{"compound": "Ca12Bi7AlGe12O48", "space_group": "R-3", "method": "r2SCANh", "calculated minimum direct band gap [eV]": 4.01, "calculated E_gap with SO coupling [eV]": 3.43, "calculated density [g cm⁻³]": 5.65, "decomposition energy (negative if stable) [meV per atom]": 45}
{"compound": "Mg2Si5N8", "space_group": "Cc", "method": "HSE06 hybrid DFT", "calculated minimum direct band gap [eV]": 4.78, "calculated density [g cm⁻³]": 2.98, "decomposition energy (negative if stable) [meV per atom]": 52}